DFT results

crystal & space group & method & volume [Å³ per atom] \\
\hline
Mo6Fe7 & R-3m & DFT-PBE & 12.9 \\